{"compound": "CsAgZnTe2", "space_group": "I-4m2", "method": "HSE06", "calculated bandgap [eV]": 1.54}
{"compound": "PbFeO3", "space_group": "Pm-3m", "method": "rSCAN", "net spin moment [μB/atom]": 0.79}
{"compound": "B2PAs", "space_group": "P-4m2", "system": "at 12 GPa", "method": "DD-RSH-CAM", "calculated direct band gap [eV]": 1.918}
{"compound": "Y3RuZn2", "space_group": "P4/mmm", "method": "PBEsol+SOC", "DOS within ~0.2 eV of E_F [states/eV per atom]": 0.806}
{"compound": "AgGaSe2", "space_group": "P-4m2", "method": "HSE06", "calculated direct band gap [eV]": 0.943, "measured": "AgGaSe2 (I-42d): band gap = 1.83 eV (direct)"}
{"compound": "BaRh2Ga", "space_group": "R-3m", "method": "r2SCAN", "DOS within ~0.2 eV of E_F [states/eV per atom]": 0.669, "average electron speed at the Fermi level [10⁵ m/s]": 3.864, "Drude plasma energy ħω_p averaged over directions [eV]": 3.821, "Drude ħω_p (ab-plane component) [eV]": 4.522, "orientation-averaged ρλ product [10⁻¹⁶ Ω m²]": 16.96, "resistivity–mean free path product in the basal plane [10⁻¹⁶ Ω m²]": 12.24}
{"compound": "Ba2Zn4Bi3P", "space_group": "C222", "system": "-1.5% biaxial strain in the (001) plane", "method": "r²SCAN+SOC", "average in-plane stress (tensile positive) [GPa]": -1.351}
{"compound": "Nb2PtS4Se2", "space_group": "P3m1", "method": "rVV10", "DOS within ~0.2 eV of E_F [states/eV per atom]": 0.534, "Hill-averaged shear modulus G_H [GPa]": 26.38, "Hill-averaged Young's modulus [GPa]": 66.28, "c11 [GPa]": 134.9, "c12 [GPa]": 36.58, "c13 [GPa]": 19.73}
{"compound": "MgZn2O3", "space_group": "P63mc", "method": "rigid-ion Morse (force field)", "cell volume per atom [Å³ per atom]": 11.8}
{"compound": "SrLa2TiO6", "space_group": "C2/m", "method": "HSE06", "mean Sr-site bond distance (CN = 6) [Å]": 2.441}
{"compound": "YSeI", "space_group": "Pmmn", "system": "with the lattice vectors of YSI", "method": "HSE06+D3", "mean nearest-neighbor separation [Å]": 2.819, "mean Se-site bond distance (CN = 4) [Å]": 2.789}
{"compound": "AgGeSb", "space_group": "P213", "method": "PET-OMAD-S (machine-learned potential)", "lowest optical-branch frequency at the BZ center (negative for an imaginary mode) [1/cm]": 35.85}
{"compound": "SiS2F5", "space_group": "C2/m", "method": "r²SCAN+D3(BJ)", "DOS within ~0.4 eV of E_F [states/eV per atom]": 0.136, "ω_max(Γ) of the simulation cell [1/cm]": 781.1}
{"compound": "Mg2PdAg", "space_group": "P4/mmm", "method": "MACE-MPA-0 (machine-learned potential)", "lowest optical-branch frequency at the BZ center (negative for an imaginary mode) [1/cm]": 84.42}
{"compound": "ordered W0.5Mo1.5Ta", "space_group": "Cmm2", "method": "HSE06", "cell volume per atom [Å³ per atom]": 16.3}
{"compound": "C54 TiGe2", "space_group": "Fddd", "system": "(001)-plane biaxial strain: -0.5%", "method": "r²SCAN+SOC", "DOS within ~0.2 eV of E_F [states/eV per atom]": 0.335, "strain energy [meV/atom]": 0.577, "average in-plane stress (tensile positive) [GPa]": -1.128}
{"compound": "Ca2CdAl7", "space_group": "P4mm", "method": "SG4", "heat of formation [eV/atom]": -0.17}
{"compound": "1T-Gd2CCl2", "space_group": "P-3m1", "method": "r²SCAN+D3(BJ)", "net spin moment [μB/atom]": 2.80}
{"compound": "SrSb2SnO6", "space_group": "R3", "system": "under uniaxial strain of +3% in the [0001] direction", "method": "GW (G0W0@r²SCAN)", "calculated bandgap [eV]": 4.76}
{"compound": "NiCrF6", "space_group": "R-3", "method": "PBEsol", "largest single-site spin moment (m_max) [μB]": 1.771}
{"compound": "ZnGaAlS2O2", "space_group": "C2", "system": "(001)-plane biaxial strain: -2%", "method": "MACE-MPA-0 (machine-learned potential)", "strain energy [meV/atom]": 7.056, "average in-plane stress (tensile positive) [GPa]": -3.499}
{"compound": "BaSiTeO6", "space_group": "P-6c2", "method": "MACE-MPA-0 (machine-learned potential)", "heat of formation [eV/atom]": -2.28}
{"compound": "Ta2TiNi", "space_group": "P4mm", "system": "with the lattice vectors of Zr2TiNi", "method": "r2SCAN", "resistivity–mean free path product in the basal plane [10⁻¹⁶ Ω m²]": 10.52, "ρλ product along [001] [10⁻¹⁶ Ω m²]": 21.58}
{"compound": "In2CN2O2", "space_group": "P63/mmc", "method": "SevenNet-l3i5 (machine-learned potential)", "incompressibility [GPa]": 108}